zinc oxide, at a pressure of 4 GPa; HSE06@PBE; theoretical E_g: 2.63 eV [lab value: ZnO (P63mc) at ambient pressure: band gap 3.2 eV (300 K)]
tetragonal CoNiSn2 (space group P4/mmm, no. 123); PET-OMat-S (machine-learned potential); K_0: 105 GPa
tetragonal KLiSe (space group P4/nmm, no. 129); PBEsol; theoretical E_g: 2.60 eV
tetragonal HfNbC2 (space group P4/mmm, no. 123); PBE; volume: 11.9 Å^3/atom